First-principles data

* monoclinic hafnium(IV) oxide (P2_1/c, monoclinic), Rh_Hf, total spin moment of 1 μB in the -4 charge state and 0 μB in the -5 charge state: DD-r2SCAN (remark: one charge is never the lowest (negative U); the host also self-traps holes; such values missed their lab check) emission width at 0 K (hole capture at charge -5) 0.42 eV